Computed values

Crystal  Symmetry  Case  Method  Calculated band gap [eV]
La2NiAlO6  R-3  no spin  r2SCAN  0.00
rhombohedral lanthanum thallium sulfide LaTlS₂  R3̄m, #166  at the lattice parameters of LaTlSe₂  mBJ  2.49
monoclinic C₈H₁₀S₄  P2₁, #4  -  LDA  1.82
orthorhombic intermetallic Mn₂Rh₄NiPd  Cmmm, #65  at the lattice parameters of Ti₂Rh₄NiPd  PBEsol  0.00